Ca2Pd2Ge (Fdd2) was studied in PBEsol, where its lattice parameter a equals 9.852 Å, its b lattice parameter equals 15.38 Å, its c-axis length equals 5.546 Å, its ρ equals 5.780 g/cm3, its nearest-neighbor distance averaged over all atoms equals 2.697 Å and its shortest Ge–neighbor distance in the first coordination shell equals 2.483 Å.

AsFe4P (P21/m) (spin polarisation off) was studied in PBE, where its lattice parameter a equals 6.360 Å, its b lattice parameter equals 3.543 Å, its c-axis length equals 6.890 Å, its ρ equals 7.842 g/cm3 and its nearest-neighbor distance averaged over all atoms equals 2.232 Å.

CsTlP2S6 (Imm2) was studied in PBEsol, where its lattice parameter a equals 7.080 Å, its b lattice parameter equals 9.062 Å, its c-axis length equals 8.363 Å, its ρ equals 3.662 g/cm3, its nearest-neighbor distance averaged over all atoms equals 2.292 Å and its shortest S–neighbor distance in the first coordination shell equals 1.981 Å.

HfN2Ti (Pmmn) was studied in PBE, where its lattice parameter a equals 3.062 Å, its b lattice parameter equals 5.303 Å, its c-axis length equals 5.266 Å, its ρ equals 9.878 g/cm3, its nearest-neighbor distance averaged over all atoms equals 2.184 Å and its shortest N–neighbor distance in the first coordination shell equals 2.170 Å.